Calculated properties

the strontium digallide (10-12) surface (space group No. 191) was studied in r²SCAN, where its E_vac − EF equals 3.12 eV.
Within r²SCAN, the Pd4Zr3 (4-3-11) surface (space group No. 148) is found to have an E_vac − EF of 3.86 eV.